r2SCAN run on W (Im-3m), ordered alloy with Te substituting for 1 of 16 W atoms, W15Te cell in Pm-3m, no net charge, uniaxial-stress tension in [100], other stress components zero finished: true tensile stress at 1% strain = 3.16 GPa, true tensile stress at 2.5% strain = 7.42 GPa, true tensile stress at 5% strain = 13.4 GPa, true tensile stress at 7.5% strain = 18.5 GPa, true tensile stress at 10% strain = 22.2 GPa, true tensile stress at 12.5% strain = 24.2 GPa
RPBE run on Co (Fm-3m), [111] tensile deformation with full transverse and shear relaxation finished: true tensile stress at 1% strain = 3.20 GPa, true tensile stress at 2.5% strain = 7.67 GPa, true tensile stress at 5% strain = 14.0 GPa, true tensile stress at 7.5% strain = 19.3 GPa, true tensile stress at 10% strain = 23.8 GPa
PBEsol run on CrSi2 (P6222), C40 structure, in tension along [2-1-10], other stresses relaxed finished: true tensile stress at 1% strain = 3.86 GPa, true tensile stress at 2.5% strain = 9.10 GPa, true tensile stress at 5% strain = 16.5 GPa, true tensile stress at 7.5% strain = 22.4 GPa, true tensile stress at 10% strain = 26.9 GPa, true tensile stress at 12.5% strain = 30.2 GPa
r2SCAN run on potassium tantalum oxide KTaO3 (Pm-3m), cubic perovskite, uniaxial tension along [110], lateral stresses relaxed (remark: run without spin, though a magnetic state lies lower at the highest stress; past the first instability in r2SCAN) finished: true tensile stress at 45% strain = 60.7 GPa
PBEsol run on zirconium nitride ZrN (Fm-3m), [211] tensile deformation with full transverse and shear relaxation finished: true tensile stress at 1% strain = 3.54 GPa, true tensile stress at 2.5% strain = 8.72 GPa, true tensile stress at 5% strain = 16.8 GPa, true tensile stress at 7.5% strain = 24.1 GPa, true tensile stress at 10% strain = 30.0 GPa, true tensile stress at 12.5% strain = 34.2 GPa
r2SCAN run on titanium nitride Ti2N (P4_2/mnm), anti-rutile-type structure, in tension along [100], other stresses relaxed finished: true tensile stress at 1% strain = 1.59 GPa, true tensile stress at 2.5% strain = 4.22 GPa, true tensile stress at 5% strain = 8.99 GPa, true tensile stress at 7.5% strain = 13.8 GPa, true tensile stress at 10% strain = 18.1 GPa, true tensile stress at 12.5% strain = 21.9 GPa
RPBE run on intermetallic RhAl (Pm-3m), [110] tensile deformation with full transverse and shear relaxation finished: true tensile stress at 1% strain = 2.50 GPa, true tensile stress at 2.5% strain = 6.07 GPa, true tensile stress at 5% strain = 11.4 GPa, true tensile stress at 7.5% strain = 16.0 GPa
RPBE run on cobalt silicide CoSi (P2_13), B20 structure, uniaxial tension along [110] finished: true tensile stress at 13.5% strain = 22.8 GPa, true tensile stress at 15% strain = 22.2 GPa
r2SCAN run on AlN (P63mc), ordered alloy with B on 1 of 4 Al sites, wurtzite structure, neutral Al3BN4 cell of symmetry Cm, B fills whole (0001) planes, in tension along [0001], other stresses relaxed (remark: the cell distorts with no load, and only one orientation of that was followed; B has broken a bond, so the cell is no longer wurtzite) finished: true tensile stress at 1% strain = 4.33 GPa, true tensile stress at 2.5% strain = 11.1 GPa, true tensile stress at 5% strain = 22.2 GPa, true tensile stress at 7.5% strain = 32.5 GPa, true tensile stress at 10% strain = 41.4 GPa, true tensile stress at 12.5% strain = 48.6 GPa
PBEsol run on zinc oxide ZnO (P6_3mc), wurtzite phase, strained uniaxially along the (11-20) normal, zero transverse strain finished: true tensile stress at 1.2% strain = 2.40 GPa, true tensile stress at 3% strain = 5.89 GPa, true tensile stress at 6% strain = 11.3 GPa, true tensile stress at 9% strain = 16.1 GPa, true tensile stress at 12% strain = 20.2 GPa, true tensile stress at 15% strain = 23.3 GPa
r2SCAN run on SiC (F-43m), [211] tensile deformation with full transverse and shear relaxation finished: true tensile stress at 1% strain = 4.83 GPa, true tensile stress at 2.5% strain = 11.9 GPa, true tensile stress at 5% strain = 22.7 GPa, true tensile stress at 7.5% strain = 32.3 GPa, true tensile stress at 10% strain = 40.3 GPa, true tensile stress at 12.5% strain = 46.6 GPa
PBEsol run on Mo (Im-3m), ordered alloy with Te substituting for 1 of 16 Mo atoms, Mo15Te cell in Pm-3m, no net charge, uniaxial-stress tension in [100], other stress components zero finished: true tensile stress at 13.8% strain = 22.2 GPa, true tensile stress at 15% strain = 21.3 GPa